DFT results

| formula | case | method | remark | longest intra-adsorbate Rh-O bond length [Å] | longest intra-adsorbate C-O bond length [Å] | Rh-C bond length of the adsorbed species [Å] |
|---|---|---|---|---|---|---|
| Rh(CH3C(O)CC(CH3)O)(acac)2 adsorbed on Al/Rh-terminated RhAl(110) | acac: acetylacetonate | rev-vdW-DF2 | the surface itself rearranges; close to its periodic image, so may depend on the cell's size | 2.32 | 1.49 | 2.00 |